Calculated properties

NbB2 in P6/mmm, Zn on B's site by RPBE on r²SCAN geometries (remark: not checked against measurements) => solution energy (against bulk Zn and bulk B) 2.83 eV
Li on Mo's site in amorphous MoN, mean over sites by RPBE on r²SCAN geometries (remark: not checked against measurements; a learned potential made the glass; only 1 site gave a value; sites were chosen for an easy hop of the host's atom) => binding energy to a neighbouring Mo vacancy (positive if they attract) 0.09 eV
TiRu in No. 221, O interstitial (Oᵢ), ground-state configuration, O adjacent to 2 Ru and 4 Ti, O₂ gas as the O reservoir by RPBE on rescaled r²SCAN geometries (remark: not checked against measurements) => solution energy (without zero-point energy) -1.01 eV, solution energy (with zero-point energy from r2SCAN) -0.97 eV
bare Ti(0001), ordered monolayer of the amine C8H19N (R-NH2 → RNH2*, R = octyl), 4.49 molecules per nm², 1 per cell by optB88-vdW on rev-vdW-DF2 geometries (remark: not checked against measurements; r2SCAN+rVV10's magnetism here may be an artefact; without spin, though the layer may be magnetic) => reaction energy per molecule (from the uncoated surface and the gas, negative if favourable) -1.97 eV
OH-terminated α-cristobalite SiO₂(101) bearing 4.9 single Si–OH groups per square nanometer, O atom (in C4H12NO3Si; bonded to O and Si) of the adsorbed product of the step O-SiMe2(NMe2)* + O3 → O-SiMe(NMe2)(OOOMe)* (earlier: SiMe2(NMe2)2 binds at O-H and loses NMe2 as HNMe2), adsorption density 0.61 nm⁻² by r²SCAN on r²SCAN+rVV10 geometries (remark: the product may have lower forms) => Bader charge of O (ground state) -0.86 e
a-Ga-Zn-O (cation ratio Ga:Zn = 2:1), Zn atom (with a share of the trapped electrons; neighbours O at 1.91, 1.93 and 2.45 Å; nearest metal Ga at 2.39 Å; 2.9 Å from the defect) at interstitial H (charge -1; as a hydroxyl; nearest metals Ga at 2.5 Å, Zn at 2.6 Å, Ga at 2.7 Å, Zn at 2.7 Å and Zn at 2.9 Å) by r²SCAN ΔSCF (remark: not checked against measurements; a learned potential made the glass; metals trap two of the electrons; includes a lasting rearrangement of the glass; without the cell's charged background, about 0.2 eV higher per unit of positive charge) => core-level Zn 2p binding-energy shift (relative to its element's mean in the defect-free film) -0.26 eV
antiferroelectric ZrPbO₃, Be substitutional on Zr (Be_Zr) by r²SCAN => distance from the Be atom to its nearest neighbour, O (charge 0) 1.56 Å, displacement of the Be atom from the lattice site (charge 0) 1.04 Å, distance from the Be atom to its nearest neighbour, O (charge -2) 1.59 Å, displacement of the Be atom from the lattice site (charge -2) 1.01 Å
cubic diamond (C), Be–O defect pair (Be_C–O_C), charge +1, spin 1/2, about Cs symmetry, nucleus: C with 3 C at 1.50 to 1.51 Å and 1 Be at 1.75 Å, with the most spin by r²SCAN on HSE06 geometries => net spin on the atom (in its Voronoi cell) 0.259 electrons
Al₃Ru₂ in No. 139, vacancy-mediated Sn diffusion, replacing aluminum, with an aluminum-site vacancy as its partner by optB86b-vdW on r²SCAN geometries (remark: not checked against measurements) => solute-vacancy binding energy (positive if they attract) 0.45 eV
clean Rh(111) surface after uptake of 8.0 O atoms/nm², reaction 1/2 O2(g) → O(surface), 0.75 nm² supercell by r²SCAN+rVV10 (remark: this method missed its lab check; r2SCAN+rVV10's magnetism here may be an artefact) => mean reaction energy (from zero up to this coverage) -2.00 eV, mean reaction energy (from 5.4 per nm² up to this coverage) -1.68 eV
Ru in No. 194, free-standing (10-10) slab, 1.17 nm thick,, 10 atomic layers thick, both surfaces Ru-terminated and cut 0.78 Å above the subsurface layer, ordered F overlayer of 8.7 atoms nm⁻² on top, T = 300 K, current in the [1-210] direction, atomic-sphere projection by r²SCAN (remark: magnetic here, unlike the bulk, perhaps spuriously; functionals differ widely on its moments) => share of the ballistic conductance (on the adsorbed F) 1.3 %, share of the ballistic conductance (layer 1 from the top) 12.9 %, share of the ballistic conductance (layer 2 from the top) 12.8 %, share of the ballistic conductance (layer 3 from the top) 8.0 %, share of the ballistic conductance (layer 4 from the top) 7.7 %, share of the ballistic conductance (layer 5 from the top) 9.2 %
a-Ga-Zn-O (cation ratio Ga:Zn = 5:1), Ga atom (bonded to 5 O; 3.87 Å from the defect) at an O vacancy (charge +2; the missing O was bonded to 3 Ga; nearest metals Ga at 1.6 Å, Ga at 2.2 Å, Ga at 2.6 Å, Ga at 3.3 Å and Ga at 3.4 Å) by r²SCAN (remark: such values missed their lab check; a learned potential made the glass; includes a lasting rearrangement of the glass) => quadrupole coupling C_Q of ⁷¹Ga 19.7 MHz, field-gradient asymmetry η 0.38
non-crystalline GeO₂, one N2 molecule, most favorable site in one cell, center to nearest glass atom 3.41 Å before insertion, shortest contact after insertion 3.13 Å for N–O by PBE0-D3(BJ) on r²SCAN+rVV10 geometries (remark: not checked against measurements; a learned potential made the glass) => solution energy (from the free gas, negative if bound) -0.28 eV
gaseous IrH(PF3)2, name: hydridobis(trifluorophosphine)iridium by binary-encounter-Bethe (BEB) theory on G0W0 levels//ωB97X-D3(BJ) (remark: not checked against measurements) => peak total electron-impact ionization cross section 19.3 Å², electron energy at the peak of the ionization cross section 94 eV
a-Ga-Zn-O (cation ratio Ga:Zn = 1:1), O atom (bonded to 2 Ga and 2 Zn; to 2 Ga and 1 Zn without the defect; 2.68 Å from the defect) at an O vacancy holding two H (charge +2; as one H on metal and a hydroxyl; the missing O was bonded to 2 Ga and 1 Zn; nearest metals Zn at 1.7 Å, Ga at 1.8 Å, Ga at 3.0 Å, Ga at 3.1 Å and Ga at 3.6 Å) by HSE06 on r²SCAN geometries (remark: such values missed their lab check; a learned potential made the glass; includes a lasting rearrangement of the glass) => quadrupole coupling C_Q of ¹⁷O 2.65 MHz
bare monoclinic HfO2(-111), C atom (in C2H6N; bonded to 3 H and N; one of 2 alike) of the adsorbed product of the step SiH(NMe2)3 → SiH(NMe2)2* + NMe2*, coverage 0.76 per nm² by PBEsol ΔSCF on r²SCAN+rVV10 geometries (remark: not checked against measurements; the product may have lower forms) => core-level C 1s binding-energy shift (relative to C bonded to 3 H and N in gaseous SiH(NMe2)3) -1.07 eV
hydroxylated hexagonal La₂O₃(0001) with a surface OH concentration of 10.0 × 10¹⁴ cm⁻², Al atom (in AlClHO; bonded to O and Cl, and to 2 O of the surface) of the adsorbed product of the step O-AlMeCl* + H2O → O-AlCl(OH)* + CH4 (earlier: AlMe2Cl monomer binds at O-H and loses Me as CH4), adsorption density 0.83 nm⁻² by r²SCAN on r²SCAN+rVV10 geometries (remark: one of several forms of this termination; the surface is metastable, as it has a lower form; the product may have lower forms) => Bader charge of Al (ground state) 2.45 e
reaction AlH2(dmap)* → AlH2* + dmap* on Al/Cu-terminated η2-CuAl(001) (axes b < c < a), dmap: 1-dimethylamino-2-propoxide by rev-vdW-DF2 (remark: this method puts whole depositions too far uphill) => reaction energy (each species adsorbed separately) 0.59 eV
vacuum-separated Hf₀.₅Zr₀.₅O₂ (100) slab containing 8 cation planes and constructed from the tetragonal structure (space group P42/nmc), indexed with a 3.6 × 3.6 × 5.2 Å unit cell, Hf and Zr alternating plane by plane, on every face 1 × (3 O substituted by 2 N) per 37 Å² cell by r²SCAN+rVV10 (remark: not checked against measurements; it may have no barrier to the lower form; only metastable) => mean cation Bader charge in cation layer 1 (counted from the face with the higher vacuum level) 2.49 e, mean cation Bader charge in cation layer 2 (counted from the face with the higher vacuum level) 2.54 e, mean cation Bader charge in cation layer 3 (counted from the face with the higher vacuum level) 2.66 e, mean cation Bader charge in cation layer 4 (counted from the face with the higher vacuum level) 2.68 e, mean cation Bader charge in cation layer 5 (counted from the face with the higher vacuum level) 2.68 e, mean cation Bader charge in cation layer 6 (counted from the face with the higher vacuum level) 2.65 e
SiO₂ layer on Si₀.₇₅Ge₀.₂₅(001) strained to match silicon in-plane, Si dangling bond (backed by two Si and one Ge, a centre of the Pb family) near the interface, 0.9 Å into the Si0.75Ge0.25 from interface 1, total charge 0, reaction: Si• + H2S → Si-SH + H by HISS + transition-state theory with a kT/h prefactor (remark: one path at one site in one model; the bonds that change differ from those named; the released atom ends up bonded, not free; an end point may not be fully relaxed; not checked against measurements) => log10 of the zero-point-corrected forward rate per second (at 125 °C) 7.2, log10 of the zero-point-corrected forward rate per second (at 400 °C) 9.8, log10 of the zero-point-corrected reverse rate per second (at 125 °C) 0.8, log10 of the zero-point-corrected reverse rate per second (at 400 °C) 6.0
adsorbed CH on Ir(100) by rev-vdW-DF2 => net Bader charge on the adsorbate -0.41 e, work function change on adsorption (one adsorbate per 1.19 nm²) -0.17 eV, highest harmonic wavenumber of the adsorbate 2961 cm-1
bare bixbyite Y2O3(111), surface Y atom (bonded to 5 O, and to Cl of the adsorbate; 0.9 Å below the adsorbate-free surface's top heavy atom; one of 3 alike) beside reacted SiMe3Cl (split into C3H9Si (on O and Y) and Cl (on Y)), coverage 0.52 per nm² by r²SCAN on r²SCAN+rVV10 geometries (remark: other products may be lower) => Bader charge of Y (ground state) 2.21 e, Bader charge of Y (with the core hole, counting its charge) 2.52 e, range of the initial-state Y 3d5/2 shifts over the like atoms (highest less lowest) 0.30 eV
gaseous Mg(NH2)(NHtBu)⁺, doublet, cation of: amido(tert-butylamido)magnesium by ωB97X-D3(BJ) => shortest Mg-N distance (center to ligand) 1.851 Å, longest Mg-N distance (center to ligand) 2.054 Å, N-Mg-N angle 177 degrees
rutile TiO₂ in No. 136, Ni substitutional on Ti (Ni_Ti), M_tot = 0 μ_B at q = 0, M_tot = 1 μ_B at q = -1 by DD-r²SCAN + one-dimensional multiphonon theory with HSE06 coupling (remark: the same atoms are lower as another defect; the spin is unsure; a lower electronic state was found; depends on the cell's size; the host also self-traps holes; other routes probably dominate; such values missed their lab check badly, and real capture can be far faster) => direct multiphonon capture cross-section at 300 K (hole capture at charge -1) 3e-19 cm²